Simulation summary

Calculations on CH3C(C)CH2* dissociation to CH3C(C)CH* + H* at the (111) surface of iridium with harmonic transition-state theory on rev-vdW-DF2 (remark: this method missed its lab check on barriers) yield a log10 of the forward rate constant in s⁻¹ (200 °C) of 7.1, a log10 of the forward rate constant in s⁻¹ (300 °C) of 8.2, a log10 of the forward rate constant in s⁻¹ (400 °C) of 9.0 and a log10 of the backward rate constant in s⁻¹ (300 °C, per site at unit coverages) of 7.5.
Calculations on (diisopropylamino)silane adsorbed on a full inhibitor layer of aniline (bound by aniline → C6H6N* + ½ H2; 2.6 per nm²), less one molecule per cell, on bare Mo(110) (1.54 nm² cell) with r²SCAN+rVV10 (remark: not checked against measurements) yield a molecular adsorption energy (negative if bound) of -3.58 eV.
Calculations on a freestanding (011)-oriented HfO2 thin film 8 cation layers thick, cut from the ferroelectric orthorhombic Pca2_1 phase (polar c axis, 1 O adsorbed as peroxide per 37 Å² cell on each surface) with r²SCAN+rVV10 (remark: not checked against measurements; it may have no barrier to the lower form; only metastable) yield a vacuum level at the polarization's positive face minus that at its negative face of -1.19 eV.
With B2GP-PLYP-D3(BJ)//ωB97X-D3(BJ), we obtain for the reaction SiFClBr(g) + e⁻ → SiClBr⁺(g) + F⁻(g) + e⁻ (remark: not checked against measurements) a thermochemical threshold energy at 0 K of 10.60 eV.
Calculations on a dangling bond of Si3≡Si• type near the Si(001)/HfO2 interface (0.6 Å into the Si from interface 1, the upper (001) face of Si against HfO2, total charge 0, reaction: Si• + H2 → Si-H + H) with r²SCAN + harmonic transition-state theory (remark: one path at one site in one model; the released atom ends up bonded, not free; only H's modes are counted; no tunnelling; the same calculation in HSE06 missed its lab check) yield a kinetic isotope effect on the forward rate, hydrogen over deuterium (at 125 °C) of 4.7, a kinetic isotope effect on the forward rate, hydrogen over deuterium (at 400 °C) of 2.8, a kinetic isotope effect on the reverse rate, hydrogen over deuterium (at 125 °C) of 2.7 and a kinetic isotope effect on the reverse rate, hydrogen over deuterium (at 400 °C) of 1.9.
Calculations on C on In's site in zinc-blende InAs (F-43m) (charge +1, no free-carrier scattering, 1e20 defects/cm³) with r²SCAN + T-matrix and Boltzmann transport (remark: this method missed its lab check on dopants that give free carriers; the defect's scattering is probably a little low; the host's gap nearly or wholly closes in this functional) yield a lattice thermal conductivity at 300 K (free paths limited by boundaries to 20 nm) of 2.54 W/(m K), a lattice thermal conductivity at 300 K (free paths limited by boundaries to 100 nm) of 4.93 W/(m K) and a lattice thermal conductivity at 300 K (free paths limited by boundaries to 1000 nm) of 9.43 W/(m K).
With PBE0-D3(BJ), we obtain for the gas-phase reaction GaCl2(acac) → GaCl(acac) + Cl (acac: acetylacetonato) (remark: not checked against measurements) a bond dissociation enthalpy at 298 K of 432.9 kJ/mol and a reaction entropy at 298 K and 1 bar of 146 J/(mol K).
With rev-vdW-DF2, we obtain for the reaction Ru(tmm)(CO)3* → Ru(CO)3* + tmm* on Ru(0001) precovered with 5.0 O per nm² (1.59 nm² cell, tmm: trimethylenemethane) (remark: DFT didn't follow the whole path) a Ru-C distance in the transition state (breaking bond) of 2.17 Å, a magnitude of the transition state's imaginary frequency (rigid slab) of 187 cm-1, a net Bader charge on the adsorbate in the transition state of -0.98 e and a zero-point correction to the forward barrier of -0.05 eV.
With B2GP-PLYP-D3(BJ)//ωB97X-D3(BJ), we obtain for the gas-phase dissociative ionization e⁻ + AlMe(NH2) → AlMe + NH2⁺ + 2 e⁻ (remark: not checked against measurements) a thermochemical threshold energy at 0 K of 14.08 eV.
With LC-ωPBE-D3(BJ)/SMD//B3LYP-D4, we obtain for H3PO4-assisted hydrolysis of the Si–O bond in the SiO2 cluster model Si(OSiH3)2Cl-OSiH3 in aqueous solution (extra explicit waters: 3, etchant: 1 M, mechanism: associative) (remark: this method missed its lab check) a Gibbs energy barrier at 25 °C (largest rise from the reactants or any minimum reached first) of 76.4 kJ/mol and a log10 of the Eyring rate per bond in s⁻¹ (25 °C, 1 mol/L of etchant) of -0.6.
With LAK on r²SCAN geometries, we obtain for a Ga atom (bonded to 4 O at 1.79 to 1.87 Å) in amorphous multicomponent oxide with In, Ga and Zn cations in a mole ratio of 1:4:1 (pristine, quenched model 2) (remark: such values missed their lab check; a learned potential made the glass; the sign means little, as η is near 1) a quadrupole coupling C_Q of ⁷¹Ga of -15.3 MHz.
Calculations on Pca2₁ ZrO2 with 3.12% Nb on cation sites and 1.56% N on anion sites (mechanically free, single SQS configuration Zr31NbO63N, uniform polarization flip, spacer layers turn polar and polar layers turn into spacers) with PBEsol (remark: not checked against measurements) yield an energy of the reversed state relative to the start, with the dopants left in place of 3.1 meV per formula unit and a spontaneous polarization (half the charge switched along c) of 54.9 μC/cm².
With PBEsol, we obtain for zinc replacing ruthenium (Zn_Ru) in B2 ruthenium aluminide (remark: not checked against measurements) an isotropic principal value of the elastic dipole (positive if it expands the crystal) of 2.3 eV.
With HSE06 on r²SCAN geometries, we obtain for a Zn atom (bonded to 5 O at 1.94 to 2.20 Å) in amorphous multicomponent oxide with In, Ga and Zn cations in a mole ratio of 4:2:3 (pristine, quenched model 5) (remark: such values missed their lab check; a learned potential made the glass) a quadrupole coupling C_Q of ⁶⁷Zn of -21.9 MHz.
Calculations on an oxygen self-interstitial (O_i) in β-gallium(III) oxide (No. 12) (charge -1, spin 1/2, about Ci symmetry, nucleus: Ga with 6 O at 1.87 to 2.11 Å, 3.43 Å from the atom with the most spin, mean of 2 alike) with DD-PBE0 on HSE06 geometries (remark: this charge is never the stable one; the isotropic part lacks core polarization) yield an isotropic ⁶⁹Ga hyperfine coupling a of -18.0 MHz and an axial ⁶⁹Ga hyperfine coupling b (A∥ = a + 2b) of 0.85 MHz.
With rev-vdW-DF2//r²SCAN+rVV10, we obtain for the etch step XeF2(g) → F (on 1 W) + XeF (on 3 W) (XeF2 breaking its Xe-F bond) on bare WC(0001), ending in W (0.88 nm² slab cell) (remark: not checked against measurements) a reaction energy (from the separated reactants to the product) of -3.01 eV.